Computed values

Within ωB97M-V//ωB97X-D3(BJ), the gas-phase ion-pair formation e⁻ + GeMe(NMe2) → GeMe⁻ + NMe2⁺ (rearranged) + e⁻ (remark: not checked against measurements) is found to have a thermodynamic threshold (T = 0 K) of 8.29 eV.
rutile TiO2 with 1 Pb for Ti and 2 F for O in 16 formula units (lowest arrangement found, stress-free, space group C2) was studied in DFT (PBEsol) (remark: not checked against measurements; the rutile cell can't hold a distortion that may lower it), where its calculated energy band gap equals 0.97 eV.
A vacant Ga site adjacent to substitutional S on the N site in gallium nitride (GaN) (charge -1, spin 1/2, about C1 symmetry, nucleus: Ga with 4 N at 1.93 to 1.95 Å, 1.93 Å from the atom with the most spin) was studied in HSE06 hybrid DFT (remark: the isotropic part lacks core polarization), where its ⁶⁹Ga A-tensor eigenvalue of least magnitude equals -102 MHz, its ⁶⁹Ga principal hyperfine coupling constant (second largest in magnitude) equals -105 MHz and its ⁶⁹Ga principal hyperfine coupling constant (largest in magnitude) equals -106 MHz.
one H2O molecule on suspended graphene containing a single-ring six-atom hole was studied in HSE06-D3(BJ) on r²SCAN+rVV10 geometries (remark: r2SCAN+rVV10 missed its lab check on the few such cases measured; one such state, which may not be the lowest), where its energy change on dissociative chemisorption from the free gas equals -7.25 eV.
Within LAK on r²SCAN geometries, an O atom (bonded to 2 In and 1 Zn at 1.93 to 2.11 Å) in amorphous In-Zn oxide (In:Zn = 5:1) (defect-free, quenched sample 7) (remark: such values missed their lab check; a learned potential made the glass) is found to have a C_Q(¹⁷O) of 5.33 MHz.
Within r2SCAN meta-GGA, B trapped at a vacancy of C in VC (Fm-3m) (B next to 6 V, including the vacancy's formation, B taken from α-rhombohedral B, removed C referred to the pure element) (remark: not checked against measurements; run without spin, though r2SCAN would give the crystal moments) is found to have a heat of solution without zero-point correction of 0.23 eV.
Within r²SCAN+rVV10, a free-standing (001) film of 6 cation layers cut from monoclinic (P21/c) Hf0.5Zr0.5O2 (Hf and Zr in alternate planes, 2×1 cell, bare, doped with 2 Ga for Hf and 1 O vacancy per 53 Å² cell, dopants in the second cation layer at the face with the lower vacuum level before doping) (remark: not checked against measurements; includes a lasting rearrangement of the host) is found to have a ΔE_sol per Ga, β-Ga2O3 → m-HfO2 of 0.642 eV per Ga and a change with doping in E_vac(high) − E_vac(low), with high and low denoting the faces as ranked before doping of -0.56 eV.
Within RPBE ΔSCF on r²SCAN+rVV10 geometries, an O atom (in C11H10Co2O5; bonded to C; O-C 1.14 Å) of the adsorbed product of the step CCTBA → CO* + C11H10Co2O5* (CCTBA dissociates at its Co-C bond) on clean (0001) surface of cobalt (coverage 1.19 per nm²) (remark: not checked against measurements; the product may have lower forms; a charge-transfer final state, so the main line may lie higher) is found to have a ΔEB(O 1s) + Φ(adsorbate-free surface), relative to gaseous Co2(CO)6(HC≡CtBu), O bonded to C of -1.97 eV.
the gas-phase dipolar dissociation e⁻ + AlBr3·THF → AlBr2·THF⁺ + Br⁻ + e⁻ (thf: tetrahydrofuran) was studied in CCSD(T)//ωB97X-D3(BJ) (remark: not checked against measurements), where its thermodynamic threshold (T = 0 K) equals 6.91 eV.
Within r2SCAN meta-GGA, substitutional N on the O site adjacent to substitutional Ga on the In site in bixbyite indium(III) oxide (charge +3, C1 symmetry, local vibrational mode: the only one, mainly a stretch of O-N) (remark: its lab check passed, but had no case like this) is found to have a harmonic wavenumber of 1425 1/cm, a harmonic LVM frequency (defect nitrogen as ¹⁵N instead of ¹⁴N) of 1399 1/cm and a harmonic vibrational frequency with ¹⁸O substituted for ¹⁶O at an O site 1.25 Å from the defect N atom of 1387 1/cm.
An O atom (bonded to 2 In and 2 Zn; 2.84 Å from the defect) at an O vacancy holding one H (charge +1; as H on metal; the missing O was bonded to 3 In; nearest metals In at 2.1 Å, In at 2.2 Å, In at 2.5 Å, Zn at 3.1 Å and Zn at 3.1 Å) in a-In-Zn-O (cation ratio In:Zn = 2:1) was studied in HSE06 on r²SCAN geometries (remark: such values missed their lab check; a learned potential made the glass), where its C_Q(¹⁷O) equals 3.07 MHz.
Within r²SCAN with HSE06 band edges + a polaron self-interaction correction, substitutional Na on the Al site in InAl3As4 (No. 215) (an ordered alloy) (remark: not converged with the cell's size; a charge may not be stable; such peaks were too low in GaN) is found to have an emission maximum assuming radiative electron capture by a center of charge -1 of 0.88 eV.
Within r²SCAN+rVV10//rev-vdW-DF2, the elementary step SiBrCH3* + * → SiCH3* + Br* on W(110) (remark: the same calculation in rev-vdW-DF2 missed its lab check; no saddle, as the path falls straight to the products) is found to have a maximum energy along the proposed reaction path, relative to the adsorbed reactant of 0.11 eV.
An O atom (of a hydroxyl; neighbours Zn at 1.91 Å (which has 4 O), Zn at 1.99 Å (3 O); H at 0.969 Å; 0.97 Å from the defect) at interstitial H (charge -1; as a hydroxyl; nearest metals Zn at 2.5 Å, Zn at 2.6 Å, Zn at 3.0 Å, Ga at 3.0 Å and Zn at 3.2 Å) in a-Ga-Zn-O (cation ratio Ga:Zn = 1:1) was studied in LAK on r²SCAN geometries (remark: such values missed their lab check; a learned potential made the glass; metals trap two of the electrons), where its C_Q(¹⁷O) equals -7.40 MHz and its asymmetry parameter η of the electric field gradient tensor equals 0.55.
Iron impurity atoms dissolved in Ni2Al3 (No. 164) (rich limits set by the pure elements or spontaneous vacancies, ignoring other compounds) was studied in r2SCAN meta-GGA (remark: this method missed its lab check), where its equilibrium activation energy for diffusion by the Al vacancy mechanism, relative to its most stable site (Ni-rich limit) equals 3.13 eV and its equilibrium activation energy for diffusion by the Al vacancy mechanism, relative to its most stable site (Al-rich limit) equals 5.85 eV.
A Na interstitial adjacent to substitutional Ge on the Si site in α-quartz silica (No. 154) (net spin 0 μB at charge +1 and 1 μB at charge 0, in a metastable form at charge 0) was studied in HSE06 hybrid DFT (remark: one charge is never the lowest (negative U); the carrier changes its orbital on the way; such barriers missed their lab check, and real ones can be far lower), where its ΔEb for hole capture, q = 0 (classical, from potential energy curves along the configuration coordinate) equals 2.02 eV.
Within r2SCAN meta-GGA, a Ga atom (bonded to 4 O; 3.92 Å from the defect) at an O vacancy with one H 2.6 Å away (charge -1; as H on metal; the missing O was bonded to 4 Zn; the metals nearest to the vacant site are Zn at 1.5 Å, Zn at 1.6 Å, Zn at 1.8 Å, Zn at 2.1 Å and Zn at 3.5 Å) in a-Ga-Zn-O (cation ratio Ga:Zn = 1:2) (remark: not checked against measurements; a learned potential made the glass; metals trap two of the electrons, and in HSE06 such forms are almost never as stable as charge +1; without the cell's charged background, about 0.2 eV higher per unit of positive charge; with the core hole its sign may differ) is found to have a Ga 1s BE shift (initial state only) vs. mean Ga BE of the defect-free film of 0.01 eV and a Ga 1s binding energy shift without final-state effects, relative to the same atom in the absence of the defect of -0.07 eV.
Within PBEsol + Landauer transport, Cu substituting for Al at the Σ5 (310)[001] symmetric tilt grain boundary in θ-CuAl2 (2.2 solute atoms per nm²) (remark: the same calculation in r2SCAN missed its lab check on pure metals' clean boundaries; may include another fault beside the boundary; may not be converged) is found to have a solute-induced increase in specific grain boundary resistance of 0.065 fΩ m², a resistance–area product (RA) of 0.512 fΩ m², a mean probability of electron backscattering at the interface of 32.8 % and a Landauer conductance per unit area of 0.6415 ×10¹⁵ S/m².
Within DFT (PBEsol), vacancy-compensated In-doped Pca2₁ HfO2, In on 6.25% of cation sites and vacancies on 1.56% of O sites ((001) film at 0% biaxial strain, one quasi-random Hf30In2O63 cell, uniform polarization reversal with oxygen crossing the cation planes, through Pbcm) (remark: the same calculation in r2SCAN+rVV10 missed its lab check; real films switch at far lower fields) is found to have an intrinsic Ec from the steepest slope of the path (forward) of 20.8 MV/cm and an Ec (intrinsic, max. path slope, backward) of 18.5 MV/cm.
Within HSE06 hybrid DFT, a-La2O3/a-SiO2 interface with a nearby oxygen vacancy (5.8 Å into the amorphous SiO2 from interface 2, at a site bonded to 2 Si) (remark: one site in one model; includes a wider rearrangement of the stack; not converged with the cell's size; an unsure charge correction; this method missed its lab check; includes rebonding) is found to have an offset ΔQ of the potential energy minima in the configuration coordinate diagram, +2/0 of 35.3 amu^½ Å.
Within DD-PBE0 on HSE06 geometries, substitutional Nb on the Zr site adjacent to substitutional La on the Zr site in monoclinic zirconium dioxide (charge +1, spin 1/2, about C1 symmetry, nucleus: Zr with 7 O at 2.03 to 2.26 Å, 2.26 Å from the atom with the most spin) (remark: a lower, rearranged state exists) is found to have a ⁹¹Zr quadrupole coupling constant CQ of -26.0 MHz and an atomic spin population (Voronoi partitioning) of -0.004 electrons.
single-layer TaOF2 with the NbOI2-type structure (relaxed from a polar start) was studied in HSE06 on r²SCAN+rVV10 geometries (remark: not checked against measurements; it has no polar well; another form is lower than the polar one), where its vacuum-aligned VBM at S (upper-side vacuum) equals -6.558 eV and its EC(Γ) − E_vac,top equals -5.119 eV.
A Zn atom (bonded to 7 Al of the surface) of the adsorbed product of the step ZnEt* → Zn* + Et* (earlier: ZnEt2 dissociates at its bond to Et) on bare Al(111) (coverage 0.91 per nm²) was studied in r²SCAN+rVV10 (remark: the product may have lower forms), where its shortest Zn(adsorbate)–Al(surface) bond length equals 2.49 angstrom, its maximum Zn–Al bond distance to the substrate equals 2.83 angstrom and its height relative to the topmost heavy atom of the surface before adsorption equals -0.2 angstrom.
the reaction Rh(CH2CHCHCH2)(Cp)* → Rh(CH2CHCHCH)(Cp)* + H* on Rh(111) precovered with 5.7 NH per nm² (1.57 nm² cell) was studied in RPBE//rev-vdW-DF2 (remark: it binds differently on the clean surface), where its difference in gas-referenced transition-state energy between the covered and clean surfaces (covered − clean) equals 2.24 eV.
A Si atom (bonded to 1 H at 1.48 Å, 2 N at 1.73 to 1.75 Å and 1 Si at 2.41 Å; bonded to the added H; 0.2 Å into the amorphous Si3N4 from the interface) at interstitial H (charge -1; 0.8 Å into the Si from the interface) in a stack of (001)Si/Si3N4 structure was studied in r²SCAN ΔSCF on HSE06 geometries (remark: atoms' shifts narrowly missed their lab check; one small model of the interface; the frozen core made Si's shifts 12% too large in test molecules; includes this model's interface dipole), where its ΔEB(Si 2p) referenced to the mean EB inside the Si without the defect equals 0.68 eV.
Within r²SCAN on r²SCAN+rVV10 geometries, a vacuum-separated HfO2 (001) slab containing 6 cation planes and constructed from the antipolar orthorhombic structure (space group Pbca) (indexed on a 10.0 × 5.2 × 5.0 Å cell, bare, doped with 2 La for Hf and 1 O vacancy per 52 Å² cell, dopants in the middle layers) (remark: not checked against measurements) is found to have a ΔE_sol(La) (hex. La2O3 in, monoclinic HfO2 out) of 0.634 eV per La and a magnitude of the change in the vacuum-level step ΔE_vac due to doping of 0.09 eV.
Within r²SCAN-D4//ωB97X-D3(BJ), the product complex for the gas-phase ligand-exchange reaction HfI4 + Ga(CH3)3 → Hf(CH3)I3 + Ga(CH3)2I (singlet) (remark: not checked against measurements) is found to have a 298 K enthalpy referenced to the isolated reactants of -41.7 kJ mol⁻¹.
Within rev-vdW-DF2, Al substituting for Si at the coincidence interface of Si-terminated CoSi2(111) with two sheets of graphene (one solute atom per 1.10 nm², matched at 3:7 surface cells, rotated by 10.9°, graphene strained by 0.1% and 0.1%) (remark: not checked against measurements; an idealized interface, with no sites tried inside the graphene) is found to have an energy change on moving the solute from a substitutional site in bulk CoSi2 to the most stable segregation site of -0.03 eV.
the reaction SiHCl3* → SiHCl2* + Cl* on Ni/Si-terminated NiSi(111) precovered with 1.9 (Cp) per nm² (1.54 nm² cell) was studied in RPBE//rev-vdW-DF2 (remark: the surface itself rearranges; the layer rearranges into a higher form than its reference, and a lower one may exist; a lower path, on which other bonds change too, may exist; the clean surface was searched harder than the layer; the saddle is mainly another motion than the bond's breaking; the clean surface's cell may differ in width), where its difference in gas-referenced transition-state energy between the covered and clean surfaces (covered − clean) equals 0.58 eV.
Within rev-vdW-DF2, the band of the antisymmetric N-C stretch of CH3 bonded to N (mixed with the rock of CH3 bonded to N; the 2nd highest in wavenumber of 3 such; one mode per cell) at the reacting site after the step Hf(NMe2)4 → Hf(NMe2)3* + NMe2* on bare AlN(10-10) (0.9 nm² cell) (remark: not checked against measurements; the product may have lower forms) is found to have an IR intensity per cell with the field normal to the surface of 0.3 km/mol.
gaseous GeMe3(NMe2) (name: (dimethylamino)trimethylgermane) was studied in binary-encounter-Bethe (BEB) theory on Hartree-Fock orbitals with an ωB97M-V threshold (remark: this method missed its lab check), where its σ_max (total electron-impact ionization) equals 20.0 Å².
Substitutional Ti on the Mg site in magnesium oxide (MgO) (charge +1, 1 unpaired electron, no free-carrier scattering, 1e20 defects/cm³) was studied in PBEsol (partly with r²SCAN force constants) + T-matrix and Boltzmann transport (remark: the same calculation in r2SCAN missed its lab check on dopants that give free carriers; the defect's scattering is probably a little low; leaves out scattering by the defect's spin or reorientation; sensitive to a small gap between the defect's levels), where its avg. phonon-defect scattering rate (ΔIFC only, f = 2 THz) equals 0.082 ns⁻¹, its avg. phonon-defect scattering rate (ΔIFC only, f = 3 THz) equals 0.37 ns⁻¹, its avg. phonon-defect scattering rate (ΔIFC only, f = 4 THz) equals 1.0 ns⁻¹, its avg. phonon-defect scattering rate (ΔIFC only, f = 6 THz) equals 5.0 ns⁻¹, its avg. phonon-defect scattering rate (ΔIFC only, f = 8 THz) equals 29 ns⁻¹ and its avg. phonon-defect scattering rate (ΔIFC only, f = 12 THz) equals 110 ns⁻¹.